According to r²SCAN, Cu1 Ni4 Se8 in F-43m has a spin polarization ratio at the Fermi level of 8 %.
At the r²SCAN level, Ba6AgAs in P-31c shows a spin polarization ratio at the Fermi level of -63 %.